Calculated properties

According to r²SCAN, β-MoO₃ [P2₁/c] has an averaged LO-phonon energy ELO of 75 meV.